First-principles data

| Formula | Symmetry | Method | Remark | Atomic volume [Å³ per atom] |
|---|---|---|---|---|
| orthorhombic BaSrPt4GeSb3 | #24 | SevenNet-l3i5 (machine-learned potential) | - | 23.7 |
| tetragonal CaPb4TeSe4 | #87 | PET-OMat-S (machine-learned potential) | - | 30.5 |
| trigonal SrRuNiO6 | #149 | SevenNet-l3i5 (machine-learned potential) | - | 13.0 |
| Sr2AsPF2 | Pm | DFT (PBEsol) | doubtful: it relaxed to a cell whose proportions differ from the given one's by over 8% | 19.4 |